First-principles data

According to MACE-MPA-0 (machine-learned potential), HfZrMn3Ge4 in Fmm2, orthorhombic has a transverse speed of sound in a polycrystal of 2.952 km/s and an elastic Debye temperature of 389.7 K.
According to DFT (r2SCAN), Nb2Mn3Si in P6_3/mmc, hexagonal has a transverse speed of sound in a polycrystal of 3.847 km/s and an elastic Debye temperature of 532.0 K.
According to PET-MAD-S 1.6 (machine-learned potential), Sn2TiPtS4Te4 in Cm has a transverse speed of sound in a polycrystal of 1.601 km/s and an elastic Debye temperature of 179.0 K.
According to PET-OMat-S (machine-learned potential), Zr5GaCdIn in Ima2, orthorhombic has a transverse speed of sound in a polycrystal of 1.856 km/s and an elastic Debye temperature of 223.4 K.
According to Stillinger-Weber (force field), Cd4ZnHg3Se4Te4 in Cm, monoclinic has a transverse speed of sound in a polycrystal of 1.712 km/s and an elastic Debye temperature of 183.4 K.
According to PET-MAD-S 1.6 (machine-learned potential), Cu3Au5In in Imm2 has a transverse speed of sound in a polycrystal of 1.171 km/s and an elastic Debye temperature of 156.5 K.
At the PET-MAD-S 1.6 (machine-learned potential) level, Ag2ZnAsSe2S2 in C2, monoclinic shows a transverse speed of sound in a polycrystal of 1.325 km/s and an elastic Debye temperature of 155.5 K.
At the SevenNet-l3i5+D3(BJ) (machine-learned potential) level, Ca12Sn2SiGeO4 in Pmm2, orthorhombic shows a transverse speed of sound in a polycrystal of 3.361 km/s and an elastic Debye temperature of 402.3 K.